Computed values

According to DFT (PBE), Ni2Pt4GeSi5 [Pm] has an avg. distance from Ni to its 6 NNs of 2.479 Å and an avg. distance from Pt to its 6 NNs of 2.531 Å.
At the DFT (PBE) level, Ni4Pt2GeSi5 [Pm] shows an avg. distance from Ni to its 6 NNs of 2.423 Å and an avg. distance from Pt to its 6 NNs of 2.531 Å.
According to DFT (PBE), NiPt5GeSi5 [Pm] has an avg. distance from Ni to its 6 NNs of 2.460 Å and an avg. distance from Pt to its 6 NNs of 2.546 Å.